Computed values

compound  symmetry  case  theory  longest Y bond length in the first coordination shell [angstrom]  perpendicular strain ε⊥ along the (001) normal [%]
YHf2Ta  Pmm2, No. 25  (001)-plane biaxial strain: -1.6%  DFT-PBE  3.331  1.500